1. amorphous InGaZnO4, In atom (neighbours O at 2.05, 2.07, 2.25, 2.41 and 2.53 Å; nearest metal In at 3.34 Å; 1.97 Å from the defect) at an O vacancy (charge +1; the missing O was bonded to 2 In and 1 Ga; nearest metals In at 1.9 Å, In at 2.0 Å, Ga at 2.6 Å, Ga at 2.7 Å and In at 3.5 Å): HSE06 on r2SCAN geometries (remark: not checked against measurements; a learned potential made the glass; this method's Ga and In couplings were 30 to 70% too small in two measured radicals; the isotropic part lacks core polarization) isotropic hyperfine parameter a for In-115 1698 MHz, smallest-magnitude eigenvalue of the In-115 hyperfine matrix 1638 MHz, ¹¹⁵In hyperfine interaction along the principal axis of second-strongest coupling 1641 MHz, largest-magnitude eigenvalue of the In-115 hyperfine matrix 1813 MHz